Computed values

Compound, Symmetry, System, Theory, Result
Ga2Cs2As2O, No. 12, -, PBEsol, bulk modulus K 30 GPa
bcc molybdenum, -, uniaxially strained by -0.5% along [110], HSE06, DOS near EF (about ±0.2 eV) 0.442 states/eV per atom; average band velocity magnitude at EF 9.702 10⁵ m/s